| formula | symmetry | method | remark | AgGaO₂–AgLaO₂ mixing energy (R-3m endmembers as reference) [meV atom⁻¹] |
|---|---|---|---|---|
| GaLa₂Ag₃O₆ | C2/m | DFT-HSE06 | doubtful: the cell and its end members may not have kept one structure | 100.2 |